Computed values

[r2SCAN] Nb9Fe2Ru (No. 12), ε_biax = +2% in the (001) plane: volume per atom = 17 A^3/atom
[HSE06] K2TiTaO6 (Fm-3m): compression modulus = 185 GPa
[PET-MAD-S 1.6 (machine-learned potential)] La2TeS (No. 194): compression modulus = 66 GPa
[HISS+SOC] WNbSi (Pmmn): theoretical band gap E_g = 0.0 eV
[r2SCAN] Be2Hg2STe3 (No. 25), ε_biax = -3% in the (001) plane (remark: without LO-TO splitting): highest-frequency Γ mode without LO–TO splitting = 510 cm⁻¹
[r2SCAN+D3(BJ)] AsS2 (No. 12): volume per atom = 22 A^3/atom
[DD-RSH-CAM] CsRbLi4Cl6 (C2/m): theoretical band gap E_g = 8.7 eV
[OFR2] NaPVO4 (No. 82), constrained to the NaBVO4 lattice: mean density of states in a window of roughly ±0.2 eV centred on E_F = 0.572 states/eV per atom, degree of spin polarisation around E_F = 100 %, largest single-site spin moment (m_max) = 2.536 μB
[r2SCAN+D3(BJ)-ATM] TlNbO4 (No. 30): volume per atom = 13 A^3/atom
[MACE-MPA-0 (machine-learned potential)] Sc2Cu2Zn (No. 71) (remark: without LO-TO splitting): highest-frequency Γ mode without LO–TO splitting = 228 cm⁻¹
[optB86b-vdW] Ge5Si (No. 164): theoretical band gap E_g = 0.0 eV
[HSE06] Nb4C3N (No. 42): mean density of states in a window of roughly ±0.4 eV centred on E_F = 0.506 states/eV per atom, highest Γ-point phonon frequency of the simulation cell = 604.3 cm⁻¹, mixing energy relative to NbN and NbC in the P-6m2 structure = -14.82 meV atom⁻¹
[LDA] Ga3Al2N4As (R3m) (remark: doubtful): mean density of states in a window of roughly ±0.2 eV centred on E_F = 0.139 states/eV per atom
[HISS] FeRhPt4 (No. 38): theoretical band gap E_g = 0.0 eV
[PBEsol] CuAsO4 (I-4): stiffness matrix element C13 = 32.82 GPa, stiffness matrix element C33 = 45.42 GPa, stiffness matrix element C44 = 26.66 GPa, ν_VRH = 0.236, longitudinal wave speed c_L in a polycrystal = 4.269 km s⁻¹, S-wave velocity of the polycrystalline material = 2.510 km s⁻¹
[PBEsol] CuRh2 (No. 164): ρ_0λ within the basal plane = 5.302 10⁻¹⁶ Ω m², ρ_0λ along c = 6.371 10⁻¹⁶ Ω m²
[PBEsol+SOC] VSnS2Te2 (No. 156): mean density of states in a window of roughly ±0.2 eV centred on E_F = 0.396 states/eV per atom, largest single-site spin moment (m_max) = 0.990 μB, largest absolute orbital contribution to an atom's magnetic moment = 0.011 μB
[PBEsol] Li3Ag2AuAt6 (P31m) (remark: doubtful): ⟨ε_∞⟩ = 6.047, long-wavelength index of refraction (isotropic average) = 2.459
[LAK] Ru2TiCN2 (I4/mmm) (remark: doubtful: it includes the strain energy of another functional's geometry): E_f = 0.0 eV per atom
[PBEsol] LiTlZrF6 (No. 149), +3% biaxial (0001) strain at constant perpendicular cell length: elastic strain energy = 6.101 meV atom⁻¹, ⟨σ_∥⟩ (tension positive) = 1.768 GPa
[PBEsol] MgZn3S2Se2 (No. 160), +1% uniaxial deformation along [0001], cell otherwise fixed: elastic strain energy = 0.812 meV atom⁻¹, tension-positive uniaxial stress = 1.201 GPa
[PBEsol] NaAgF6 (No. 148), +2% uniaxial deformation along [1-100], cell otherwise fixed: theoretical band gap E_g = 1.7 eV
[HSE06] kotulskite (PdTe) (No. 194), ε_biax = -0.5% in the (0001) plane: theoretical band gap E_g = 0.0 eV; vs measured: unstrained PdTe (NiAs type, P63/mmc): band gap 0 eV (a metal, no gap)
[DD-RSH-CAM] 3R-WS2, uniaxial strain ε = +2.4% along [1-100]: theoretical lowest direct bandgap = 2.204 eV; vs measured: unstrained WS2 (3R, R3m): smallest direct gap 2.06 eV (77 K, A exciton transition energy, exciton binding not added)